DFT results

* BaCuSe₂ (P4/nmm, no. 129): r2SCAN+SOC D(E) averaged from about 0.2 eV below to about 0.2 eV above EF 0.336 states/eV per atom
* Ti₄SiBi₂, thin (101)-oriented layer, roughly 9 angstroms thick, using the ordered phase's crystallographic axes, outermost titanium atoms replaced by hafnium: r²SCAN D(E) averaged from about 0.2 eV below to about 0.2 eV above EF 1.030 states/eV per atom